First-principles data

Within GW (G₀W₀@PBE), TaNi [P4/nmm, #129] is found to have a density of states within about 0.2 eV of the Fermi energy of 0.517 states/eV per atom and a mean carrier speed at the Fermi energy of 4.478 10⁵ m/s.
Within HISS, PdCuZn2 [Fm-3m] is found to have a calculated band gap of 0.00 eV.
Ni<sub>2</sub>RuY<sub>3</sub> [P4/mmm, #123] was studied in r2SCAN meta-GGA (remark: without LO-TO splitting), where its highest phonon wavenumber at q = 0 (without LO–TO splitting) equals 201 cm^-1.
Within HISS, Cd<sub>3</sub>Sn<sub>2</sub>SSe<sub>4</sub> [R3m, #160] is found to have a volume of 24.0 Å^3/atom.
Sn2Ge3C [P3m1] was studied in HSE06 hybrid DFT, where its second-order elastic constant C<sub>33</sub> equals 176.8 GPa, its second-order elastic constant C<sub>44</sub> equals 42.26 GPa, its Poisson's ratio (Hill) equals 0.245, its Vickers hardness (empirical model) equals 6.901 GPa, its aggregate compressional wave velocity V<sub>P</sub> equals 4.834 km s⁻¹ and its polycrystalline transverse sound velocity equals 2.810 km s⁻¹.
Zn<sub>3</sub>BeSe<sub>2</sub>Te<sub>2</sub> [Pmm2, #25] was studied in HSE06 hybrid DFT, where its calculated lowest direct band-gap energy E<sub>dir</sub> equals 2.268 eV.
InB<sub>4</sub>P<sub>3</sub>As<sub>2</sub> [I-4m2, #119] was studied in PET-MAD-S 1.6 (machine-learned potential), where its second-order elastic constant C<sub>11</sub> equals 236.1 GPa, its second-order elastic constant C<sub>12</sub> equals 17.05 GPa, its second-order elastic constant C<sub>13</sub> equals 40.67 GPa, its second-order elastic constant C<sub>33</sub> equals 102.5 GPa and its second-order elastic constant C<sub>44</sub> equals -14.69 GPa.
Within r2SCAN meta-GGA, Sr2Al3GaS4Se4 [Pm] is found to have a mass per unit volume of 3.585 g/cc, an average nearest-neighbor distance ⟨d<sub>NN</sub>⟩ of 2.433 angstrom, an a-axis length of 6.110 angstrom, a lattice constant b of 10.86 angstrom, a unit-cell parameter c of 6.179 angstrom and a lattice angle β of the conventional cell of 119.5 deg.